Simulation summary

r2SCAN predicts that the (110) surface of ScNi2 (Fd-3m) (ending in half a plane of Ni over ScNi) has a specific surface energy of 2.10 J/m². r2SCAN+rVV10 with HSE06 band edges gives an As atom occupying a Cr lattice site in CrO3 (chromium trioxide) (Ama2, No. 40) (in equilibrium with the host's decomposition products) an energy of defect formation with the Fermi level at the gap centre of 1.91 eV. r2SCAN predicts that the LiCa2C3H (201) surface (P4/mbm, No. 127) (outermost layer a half layer of H, subsurface C) has an unoccupied surface-state depth (E_c − E_ss) of 0.14 eV and a direction-averaged surface stress (tensile positive) of 0.0 N/m. r2SCAN+rVV10 gives zinc-blende InAs (F-43m) a convex hull distance ΔE_hull of 0.0 meV atom⁻¹, an E_coh per atom of 3.21 eV per atom and a mass density of 5.60 g cm⁻³. Experimentally, it has a cohesive energy of 145 kcal/mol and a density of 5.5 g/cm³ (solid at its melting point). r2SCAN gives the DyB2C2 (100) surface (P4/mbm, No. 127) (outermost layer B, subsurface C) an electron work function of 5.86 eV. r2SCAN gives the VSrOSe2 (100) surface (C2/m, No. 12) (outermost layer a half layer of Se, subsurface Se and 2 V) an electron work function of 5.33 eV. r2SCAN+rVV10 with HSE06 band edges predicts that CdAg2SiSe4 (I-42m, No. 121) has a p-type doping limit above the VBM of 0.19 eV and a depth of the n-type pinning level below E_C of 0.55 eV. r2SCAN+rVV10 with HSE06 band edges predicts that a vanadium atom occupying an As lattice site in stibioclaudetite (SbAsO3) has a number of unpaired electrons (q = +2) of 0.00, a number of unpaired electrons (q = +1) of 1, a number of unpaired electrons (q = 0) of 2, a number of unpaired electrons (q = -2) of 2 and a number of unpaired electrons (q = -4) of 2. r2SCAN predicts that a neutral missing Cr atom in V2CrS4 (C2/m, No. 12) (chromium-rich environment) has a formation enthalpy of 2.23 eV. r2SCAN with HSE06 band edges gives S vacancy in KBi2CuS4 (Cmc21) (site 4a at 0 0.43 0.01) (remark: further charges may be stable) a (+2/0) charge transition level above the VBM of 1.09 eV and a (+2/0) charge transition level below the CBM of 0.41 eV. HSE06 gives Si on Ga's site next to Zr on Ga's site in beta-Ga2O3 (C2/m) an association energy ((Si_Ga–Zr_Ga)[+2] formed from Si_Ga[+1] + Zr_Ga[+1], energy released on pairing) of -0.22 eV. HSE06 predicts that a missing O atom adjacent to a H interstitial in bixbyite indium oxide (Ia-3, No. 206) (remark: the atom fills the vacancy; shallow levels aren't counted) has a lowest stable charge state of 1 e.